DFT results

Crystal, Space group, System, Theory, Result
AsGaN₂Sb₂, P3m1, lattice parameters set to In₂GaN₂As values, LDA+SOC, density of states within about 0.2 eV of the Fermi level 0.387 states/eV per atom
potassium lithium aluminum silicide (KLiAl₂Si₂), P4mm, -, DFT (r2SCAN), density of states within about 0.2 eV of the Fermi level 0.117 states/eV per atom
PtCo3Al4, P4/mmm, -, DFT (PBEsol), density of states within about 0.2 eV of the Fermi level 0.332 states/eV per atom; shear modulus (Hill average) 108.5 GPa; Young's modulus (Hill average) 274.9 GPa; elastic constant C11 360.6 GPa; elastic constant C12 87.60 GPa; elastic constant C13 152.3 GPa
calcium cobalt silicide (CaCo₂Si₂), I4/mmm, "(001) biaxial strain, ε_∥ = +2.4%, ε_⊥ = 0", BEEF-vdW, "density of states within about 0.2 eV of the Fermi level 0.564 states/eV per atom; energy relative to the unstrained cell 14.67 meV/atom; mean in-plane stress, positive in tension 6.087 GPa"
Ba-Ag-Zn-In compound BaAgZnIn, R3m, -, hybrid DFT (HSE06), density of states within about 0.2 eV of the Fermi level 0.669 states/eV per atom; mean Fermi velocity 4.294 10⁵ m/s
Y-Ru-Ni compound Y₂Ru₃Ni, R-3m, -, M06-SX, density of states within about 0.2 eV of the Fermi level 0.311 states/eV per atom
Ir-Zn-Cu-Ga compound IrZnCuGa, F-43m, -, HSEsol+SOC, density of states within about 0.2 eV of the Fermi level 0.319 states/eV per atom; mean Fermi velocity 9.319 10⁵ m/s
TiMn2Ga, Fm-3m, -2.4% biaxial strain in the (001) plane, DFT (PBEsol), "density of states within about 0.2 eV of the Fermi level 0.541 states/eV per atom; mean Fermi velocity 1.965 10⁵ m/s; spin polarisation near the Fermi level -81.18 %; largest spin moment on one atom 1.729 μB; energy relative to the unstrained cell 11.19 meV/atom; mean in-plane stress, positive in tension -5.934 GPa"
vanadium germanide (VGe₂), P6₂22, lattice parameters set to TiGe₂ values, hybrid DFT (HSE06), density of states within about 0.2 eV of the Fermi level 0.167 states/eV per atom
Hf-Pd compound Hf₂Pd, I4/mmm, -, hybrid DFT (HSE06), density of states within about 0.2 eV of the Fermi level 0.522 states/eV per atom; mean Fermi velocity 5.668 10⁵ m/s
V-Pd compound VPd₂, Immm, "ε_[001] = -2.4%, uniaxial", DFT (PBEsol), "density of states within about 0.2 eV of the Fermi level 0.819 states/eV per atom; mean Fermi velocity 4.094 10⁵ m/s; energy relative to the unstrained cell 5.892 meV/atom; uniaxial stress, positive in tension -5.885 GPa"
Fe-Zn compound FeZn₂, Cmcm, -, hybrid DFT (HSE06), density of states within about 0.2 eV of the Fermi level 0.305 states/eV per atom; spin polarisation near the Fermi level -15.68 %; largest spin moment on one atom 3.041 μB
scandium zinc silicide (Sc₃Zn₄Si₂), P-62m, -, DFT (PBEsol), density of states within about 0.2 eV of the Fermi level 0.358 states/eV per atom; shear modulus (Hill average) 77.96 GPa; Young's modulus (Hill average) 187.4 GPa; elastic constant C11 193.8 GPa; elastic constant C12 49.77 GPa; elastic constant C13 67.17 GPa
Ti-Mo-Zn compound Ti₃Mo₂Zn, P4/mmm, -, DFT (PBEsol), "density of states within about 0.2 eV of the Fermi level 1.165 states/eV per atom; Drude plasma energy (mean over directions) 5.291 eV; Drude plasma energy (in the basal plane) 5.729 eV; Drude plasma energy (along c) 4.282 eV; resistivity times mean free path, ρλ (mean over directions) 7.292 10⁻¹⁶ Ω m²; resistivity times mean free path, ρλ (in the basal plane) 6.145 10⁻¹⁶ Ω m²"
Zr2MoAu, Fm-3m, -, SCAN, density of states within about 0.2 eV of the Fermi level 0.800 states/eV per atom; mean Fermi velocity 4.102 10⁵ m/s
Ti-Pd compound TiPd₂, I4/mmm, "ε_[001] = -3%, uniaxial", AM05, "density of states within about 0.2 eV of the Fermi level 0.700 states/eV per atom; mean Fermi velocity 3.192 10⁵ m/s; energy relative to the unstrained cell 7.158 meV/atom; uniaxial stress, positive in tension -5.325 GPa"